{"formula": "F-terminated amorphous Al₂O₃ (7.2 F nm⁻²)", "case": "O atom (bonded to H and C, and to Al of the surface) of intact adsorbed iPrOH, 0.90 nm⁻² coverage", "xc": "r2SCAN ΔSCF on r2SCAN+rVV10 geometries", "remark": "its lab check passed, but had no case like this; one small patch, and a learned potential made the glass; the surface is metastable, as it has a lower form", "BE(O 1s) relative to E_vac of the surface prior to adsorption (single-line experimental calibration) [eV]": 540.77, "ΔE_B(O 1s) relative to the substrate line [eV]": 3.05, "initial-state O 1s chemical shift referenced to the substrate signal [eV]": 2.11, "ΔBE_final(O 1s) vs. substrate peak [eV]": 0.94}
{"formula": "SiO₂ (amorphous, 4.1 surface OH per nm²)", "case": "O atom (in C3H9OSi; bonded to C and Si; accepting an H bond from O) of the adsorbed product of the step O-H* + SiMe3(OMe) → O-SiMe2(OMe)* + CH4, 0.69 nm⁻² coverage", "xc": "HSE06 ΔSCF on r2SCAN+rVV10 geometries", "remark": "its lab check passed, but had no case like this; one small patch, and a learned potential made the glass; the surface is metastable, as it has a lower form; the product may have lower forms", "BE(O 1s) relative to E_vac of the surface prior to adsorption (single-line experimental calibration) [eV]": 538.24, "ΔE_B(O 1s) relative to the substrate line [eV]": 0.07}